Simulation summary

gaseous BMe3(NCMe), name: (acetonitrile)trimethylboron | binary-encounter-Bethe (BEB) theory on Hartree-Fock orbitals with an ωB97M-V threshold (remark: not checked against measurements) | kiz (Maxwellian, Te = 2 eV): 4.8e-16 m³/s | kiz (Maxwellian, Te = 3 eV): 3.7e-15 m³/s | kiz (Maxwellian, Te = 5 eV): 2.4e-14 m³/s | kiz (Maxwellian, Te = 10 eV): 1.2e-13 m³/s